- VTeSe4 in C2/m, sheet, 4 layers: HSEsol net magnetic moment μ 0.17 μB/atom
- Ni in Fm-3m, (111) surface, 14.0 Å film: PBEsol (remark: doubtful) net magnetic moment μ 0.64 μB/atom
- (112̄0)-oriented Co1 Ir1 Ni1 Rh1 surface in R3m, 7.9 Å thick film: HSE06 net magnetic moment μ 1.21 μB/atom
- (100)-oriented Fe4 Ge2 Yb1 surface in P4₂/mnm, 7.1 Å thick film: r2SCAN (remark: 4f moments left out) net magnetic moment μ 1.31 μB/atom
- (101̄0)-oriented Co2 Ru1 Sc3 Sn3 surface in P6̄2m, 6.4 Å thick film: HSE06 net magnetic moment μ 0.05 μB/atom
- Co1 Fe6, (112̄0) slab, around 10 Å thick, {321} surface in the parent cubic setting: HSE06 net magnetic moment μ 2.76 μB/atom
- Cu2 Mn1 Rb2 Te4, (110) slab, about 8 Å thick, orientation given in the ordered crystal's axes, with selenium in place of the outermost tellurium: HSE06 net magnetic moment μ 0.33 μB/atom
- (100)-oriented Fe4 Ni1 Pd4 surface in I4/mmm, 8.0 Å thick film: HSE06 (remark: doubtful: the cells may be in different spin or electronic states, so their differences needn't come from the stated change) net magnetic moment μ 1.69 μB/atom
- Cu1 Fe4 Rh5 in P4/mmm: r2SCAN net magnetic moment μ 1.84 μB/atom
- Co1 Ir8 Rh2 in C2/m: HSE06 net magnetic moment μ 0.22 μB/atom
- Ce1 Ge1 Ti1 in I4/mmm: WC net magnetic moment μ 0.34 μB/atom
- (101̄0)-oriented Al3 Cu1 Ti2 surface in P6₃/mmc, 4.4 Å thick film: r2SCAN+D3(BJ) net magnetic moment μ 0.37 μB/atom
- Co2 Ge1 La1 N1 in Cmcm: LDA net magnetic moment μ 0.18 μB/atom
- Fe2Co3Ge in P-3m1, (10-10) surface, 10.3 Å film: HSE06 net magnetic moment μ 1.85 μB/atom
- Co7Pt6 in R-3m: PBEsol net magnetic moment μ 1.16 μB/atom
- Ag1 Bi1 Ni6 in P4/mmm: LDA (remark: doubtful) net magnetic moment μ 0.12 μB/atom
- Ni1 Pd4, (001) slab, ≈9-Å-thick layer, film plane {100} in the underlying cubic frame, outermost Pd exchanged for Au: LDA net magnetic moment μ 0.24 μB/atom
- (010)-oriented orthorhombic BaVS₃ surface, 11.4 Å thick film: PBEsol net magnetic moment μ 0.09 μB/atom
- Co6 Mn5 Si1 in Immm: PBEsol net magnetic moment μ 1.74 μB/atom
- (001)-oriented Ca1 Co4 In6 surface in I4̄2m, 9.5 Å thick film: HSE06 net magnetic moment μ 0.56 μB/atom
- (110)-oriented Co7 Ga3 surface in C2/m, 7.6 Å thick film: optPBE-vdW net magnetic moment μ 0.84 μB/atom
- Co6 Si6 Ti1 in P6/mmm: r2SCAN net magnetic moment μ 0.08 μB/atom
- (110)-oriented Fe1 In1 Zr2 surface in P4/mmm, 4.4 Å thick film: r2SCAN (remark: doubtful) net magnetic moment μ 0.15 μB/atom
- (001)-oriented Ag2 Au6 Mn1 surface in C2/m, 16.4 Å thick film: LDA net magnetic moment μ 0.48 μB/atom